DFT results

Calculations on Li4H2B4O9 [C2] (gap: G0W0) with the Bethe-Salpeter equation (on r²SCAN's bands, from G0W0's gap) yield a computed photon energy of the first bright exciton (counted from G0W0's gap) of 9.37 eV.
Calculations on double perovskite ReSr2LiO6 [I4/m] (gap: G0W0) with the Bethe-Salpeter equation (on r²SCAN's bands, from G0W0's gap) yield a computed photon energy of the first bright exciton (counted from G0W0's gap) of 3.21 eV.
With the Bethe-Salpeter equation (on r²SCAN's bands, from G0W0's gap), we obtain for Nb2Br7F3 [C2] (gap: G0W0) a computed photon energy of the first bright exciton (counted from G0W0's gap) of 2.48 eV.